DFT results

Task: estimate the Boltzmann equation in r2SCAN+U result for CaCu2O3 in Cmmm, No. 65 (remark: without scattering by spins).
Answer: lattice thermal conductivity anisotropy κ_max/κ_min at 300 K (r2SCAN+U, BTE) 2.07, lattice thermal conductivity along the least conductive direction at 300 K (BTE, r2SCAN+U) 4.48 W/m·K and average lattice thermal conductivity at 300 K (r2SCAN+U) 6.92 W/m·K

Q: What does Boltzmann equation in r2SCAN+U give for spiroffite (Mn2Te3O8) (remark: without scattering by spins)?
A: The lattice thermal conductivity anisotropy κ_max/κ_min at 300 K (r2SCAN+U, BTE) is 1.56, the lattice thermal conductivity along the least conductive direction at 300 K (BTE, r2SCAN+U) is 1.55 W/m·K and the average lattice thermal conductivity at 300 K (r2SCAN+U) is 1.90 W/m·K.